compound; system; functional; remark; result
the aqueous cleavage of the Si-O bond of Si(CH2NH2)(OH)2-OSiH3 (a cluster model of a low-k film or a silane's monolayer) by HF2⁻; 3 further explicit waters, etchant at 1 mol/L, associative path; r²SCAN-D4/SMD//B3LYP-D4; "this method missed its lab check; the change with temperature is unreliable"; log10 of the reaction rate per bond in 1/s from the Eyring equation at 80 °C with 1 M etchant 6.1
acid-mediated (H3O⁺) hydrolytic scission of the Si–O bond in aqueous Si(OH)3-OHf(OH)3 (a molecular model of hafnium silicate); 3 additional explicit H₂O, etchant at 1 mol L⁻¹, associative reaction path; PBE0-D3(BJ)/SMD//B3LYP-D4; "this method missed its lab check; the change with temperature is unreliable; the metal has fewer neighbors than in many solids, so may react far more easily than its film; the metal may hold too few waters; forms with a further bridge, which can be much lower, were left out"; "log10 of the reaction rate per bond in 1/s from the Eyring equation at 80 °C with 1 M etchant 1.4; log10 of the reaction rate per bond in 1/s from the Eyring equation at 160 °C with 1 M etchant 3.4"
Ti–N bond cleavage in Ti(OH)3-NH2 (a cluster model of an oxidized titanium nitride surface) by H3PO4 in aqueous solution; 1 M etchant, 3 more waters treated explicitly, bond from the metal to the incoming group forms first; LC-ωPBE-D3(BJ)/SMD//B3LYP-D4; "this method missed its lab check; the change with temperature is unreliable; the metal has fewer neighbors than in many solids, so may react far more easily than its film; the metal may hold too few waters; ωB97M-V's barriers on metals are below measured ones"; "log10 of the reaction rate per bond in 1/s from the Eyring equation at 80 °C with 1 M etchant 6.3; log10 of the reaction rate per bond in 1/s from the Eyring equation at 160 °C with 1 M etchant 7.8"
Ge–Sn bond cleavage in Ge(OH)3-SnH3 (a cluster model of GeSn) by OH⁻ in aqueous solution; 3 additional explicit H₂O, etchant at 1 mol L⁻¹, associative reaction path; r²SCAN-D4/SMD//B3LYP-D4; "this method missed its lab check; the change with temperature is unreliable"; log10 of the reaction rate per bond in 1/s from the Eyring equation at 80 °C with 1 M etchant 2.7
the aqueous cleavage of the Si-N bond of SiH-NH at a corner of the cage Si4(NH)6, whose other corners bear H (a cluster model of silicon nitride) by acid hydrolysis with H3O⁺; 3 further explicit waters, etchant at 1 mol/L, associative path; PBE0-D3(BJ)/SMD//B3LYP-D4; "this method missed its lab check; the change with temperature is unreliable; rough, as its top isn't a saddle; ωB97M-V's Si-N barriers are far below those from measured etch rates"; "log10 of the reaction rate per bond in 1/s from the Eyring equation at 80 °C with 1 M etchant 11.1; log10 of the reaction rate per bond in 1/s from the Eyring equation at 160 °C with 1 M etchant 11.0"
low-k OSG Si-C scission by F⁻(aq) with NH4⁺(aq) (cluster model SiF3-CH3); 1 M pre-complexed etchant, +3 explicit H2O, associative route; r²SCAN-D4/SMD//B3LYP-D4; "this method missed its lab check; the change with temperature is unreliable"; log10 k (Eyring, per bond, k in s⁻¹, 80 °C, 1 M preassociated etchant) -4.8
aqueous Ge(OH)F2-OGe(OH)3 + H2O2 reaction (Ge–O cleaved, etchant O–O bond preserved, GeO2 cluster model); 3 additional explicit H₂O, etchant at 1 mol L⁻¹, associative reaction path; LC-ωPBE-D3(BJ)/SMD//B3LYP-D4; "this method missed its lab check; the change with temperature is unreliable"; log10 of the reaction rate per bond in 1/s from the Eyring equation at 80 °C with 1 M etchant 5.6
breaking of the silicon-silicon bond in SiH2(SiH3)-SiH3 (a molecular model of silicon) by the OH⁻ ion in water; 3 additional explicit H₂O, etchant at 1 mol L⁻¹, associative reaction path; DLPNO-CCSD(T)/CBS//B3LYP-D4 plus ωB97M-V/SMD solvation; "this method missed its lab check; the change with temperature is unreliable"; log10 of the reaction rate per bond in 1/s from the Eyring equation at 80 °C with 1 M etchant 2.6